First-principles data

WV4 (space group I4/m) (-1% biaxial strain in the (001) plane) was studied in PET-OMAD-S (machine-learned potential), where its atomic volume equals 13.4 A^3/atom.

Within PET-OMat-S (machine-learned potential), Mg8Al (space group I4/mmm) is found to have a bulk modulus B of 37 GPa.

Within r2SCAN, N4 Sc3 Ti2 (space group R-3m, no. 166) is found to have a formation energy per atom of -1.85 eV per atom.

Within WC, Fe2 Pd2 Pt3 (space group C2/m, no. 12) (uud state) is found to have a net spin moment of 0.30 μ_B/atom.